arsenic dangling bond with two Ga back-bond neighbors near the interface between Al₂O₃ and As-terminated GaAs(001), 0.7 Å into the GaAs from interface 1, the upper As-terminated (001) face of GaAs against Al2O3, total charge +1, reaction: As-H + H in a bond of the channel → bare As + H2 / r2SCAN + transition-state theory with a kT/h prefactor (remark: one path at one site in one model; the bonds that change differ from those named; an end point may not be fully relaxed; a higher saddle may be missing; more than one step, with one saddle converged; the path dips below its start; the reactants have a lower arrangement; not checked against measurements) / base-10 logarithm of the zero-point-corrected forward rate in s⁻¹ at 125 °C 4.2 / base-10 logarithm of the zero-point-corrected forward rate in s⁻¹ at 400 °C 8.0
Y₂Ni₃Si₅ (Ibam), r2SCAN-relaxed structure, c < a < b / PBEsol + Boltzmann transport with a constant mean free path (remark: not checked against measurements) / transverse orbital magnetoresistance ratio averaged over three axes for field times mean free path of 100 T nm 4.6 % / transverse orbital magnetoresistance ratio averaged over three axes for field times mean free path of 1000 T nm 100 % / orbital Δρ/ρ (B ∥ I, three-axis average, Bℓ = 100 T nm) 2.0 % / orbital Δρ/ρ (B ∥ I, three-axis average, Bℓ = 1000 T nm) 33 %
one Mo atom on free-standing monolayer InSe with one Se vacancy in the upper face, at the transition state for passing through / r2SCAN+rVV10 (remark: the highest hop lies on one face, not in the crossing) / height above the mid-plane of the sheet -3.70 Å / Bader partial charge of molybdenum 0.69 e / m_Hirshfeld(Mo) 3.99 μ_B / total magnetization 4 μ_B / shortest molybdenum–selenium distance 2.56 Å / shortest molybdenum–indium distance 2.96 Å
V_O–F complex near the a-HfO₂/a-In₃GaZn₂O₈ interface, z = 0.5 Å into amorphous In₃GaZn₂O₈, with z = 0 at interface 1 / HISS (remark: one site in one model; a lower structure may be missing; not checked against measurements) / E_reaction (passivation, F₂ reservoir) at EF = E_midgap of amorphous In₃GaZn₂O₈, negative for exothermic -4.42 eV / passivation reaction energy with HF as source and 1/2 H₂ as by-product, EF at mid-gap of amorphous In₃GaZn₂O₈ (negative if exothermic) -1.38 eV
reaction of HCl with Sc(OH)F(H₂O)–OSc(OH)₂(H₂O) (model compound for Sc₂O₃) that cleaves the Sc–O linkage in aqueous solution, reactants plus 3 explicit H2O, preformed etchant complex conc. 1 M, incoming group attaches to the metal first / ωB97M-V/C-PCM//B3LYP-D4 (remark: this method missed its lab check; includes the metal's uptake of water; the metal may hold too few waters; forms with a further bridge, which can be much lower, were left out) / reactant-complex free energy at 25 °C, referenced to the free reactants -158.0 kJ/mol / ΔG of the first intermediate (bond unbroken, new non-aqua ligand on the metal) vs. separated reactants at 25 °C -146.8 kJ/mol / ΔG(TS2, 2 H transfers) vs. separated reactants at 25 °C -90.4 kJ/mol / relative free energy of the bond-intact second intermediate bearing a new non-aqua ligand on the metal (25 °C, sum of isolated reactants set to zero) -100.1 kJ/mol / ΔG‡ for Sc-O bond cleavage via TS3 measured from the separated reactants at 25 °C -95.8 kJ/mol / G(product complex) − G(separated reactants) at 25 °C -146.7 kJ/mol
gas-phase reaction SiCl2(CH3)2 → SiCl2CH3 + CH3 / CCSD(T)//PBE0-D3(BJ) (remark: not checked against measurements) / molar reaction enthalpy at 298 K 389.7 kJ/mol
hexagonal wurtzite Al₀.₇₅Sc₀.₂₅N having Zn on 18.8% of its cation sites and compensating vacancies on 6.25% of its N sites, zero stress, one Al₂₇Sc₁₂Zn₉N₄₅ SQS supercell, coherent switching path through the planar layered-hexagonal structure / HSE06 on r2SCAN+rVV10 geometries (remark: not checked against measurements) / ferroelectric switching barrier 67.9 meV per formula unit
the gas-phase dissociative ionization e⁻ + ZnEt(OEt) → Zn(OEt) + C2H5⁺ + 2 e⁻ / B2GP-PLYP-D3(BJ)//ωB97X-D3(BJ) (remark: not checked against measurements) / thermochemical threshold at 0 K 10.98 eV
the gas-phase ion-pair formation e⁻ + InH(NH3) → In(NH3)⁺ + H⁻ + e⁻ / ωB97M-V//ωB97X-D3(BJ) (remark: not checked against measurements) / thermochemical threshold at 0 K 6.75 eV
a-HfO₂ with an OH site density of 6.7 sites/nm², reaction Hf(NMe2)4 → HfC8H24N4(H)* (in which the surface's O-H bond parts, with what it took from the surface in brackets; Hf(NMe2)4 = tetrakis(dimethylamido)hafnium) at a full inhibitor layer of iodoethane (bound by EtI → C2H5* + I*; 1.7 per nm²), less one molecule per cell,, at a gas pressure of 10 Pa, in a 1.19 nm² simulation cell / transition-state theory on optB88-vdW//r2SCAN+rVV10 (remark: not checked against measurements; one patch of a glass that a learned potential made; the product can fall back, so it assumes a further step that takes 1 s; with estimated vibrations) / log10 of the net rate per site in s⁻¹ at 150 °C, ignoring competing reactions 4.1 / log10 of the net rate per site in s⁻¹ at 250 °C, ignoring competing reactions 0.2 / log10 of the net rate per site in s⁻¹ at 350 °C, ignoring competing reactions -3.2
gaseous TaOI, name: iodooxotantalum / ωB97M-V//ωB97X-D3(BJ) (remark: not checked against measurements; a ground state's spin is unsure; probably a little low, as the bonds to iodine come out too short) / vertical electron affinity (VEA) 1.85 eV
CH₃CH(CH₃)NCH₂(ads) on the mixed Ni–Si termination of NiSi(010) (unit cell edges b < a < c) / detailed balance with unit sticking on rev-vdW-DF2 (remark: this method missed its lab check on binding energies) / log10 of the desorption rate constant in s⁻¹ at 200 °C -7.7 / log10 of the desorption rate constant in s⁻¹ at 300 °C -3.2 / log10 of the desorption rate constant in s⁻¹ at 400 °C -0.1
V_O with 2 added H near the a-HfO₂/a-In₂O₃ interface, z = 0.6 Å into amorphous In₂O₃, with z = 0 at interface 1 / HSE06 (remark: one site in one model; the passivant doesn't stay bonded at the defect; this method missed its lab check) / a_iso (115In, atom with the most spin, q = +3) 2078.5 MHz
WC (P6̄m2), freestanding [0001]-oriented nanowire, 1.33 nm in diameter,, wire stoichiometry W₁₉C₁₉, 38 atoms in the 1D unit cell / RPBE on rescaled r2SCAN geometries (remark: not checked against measurements; partly reconstructed from the ideal cut) / E − E_bulk per atom at 0 K 0.654 eV/atom / effective surface energy γ_eff at 0 K (excess energy per nominal area) 3.30 J m⁻²
otherwise H-covered Si(110), band of the Sb-H stretch of SbH2 bonded to Si (2 modes per cell) at the reacting site after the step SbH3(g) → SbH2* + H* (at two bonded surface atoms (bare Si and bare Si)), 1.3 nm² cell / r2SCAN+rVV10 (remark: the product may have lower forms) / average length of the bonds undergoing the stretching vibration 1.722 Å / Cartesian interatomic force constant along the bond 13.4 eV/Å²
added K atom in a-SiN:H (H content 20 at.%), charge +1, Fermi level at the gap centre, ⟨lowest-energy site⟩ averaged over the simulation cells / HSE06 on r2SCAN geometries (remark: not checked against measurements; the glass is a bond-switching model; the guest binds to a flaw of the glass in some cells) / E_sol (ref. free K atom) -1.94 eV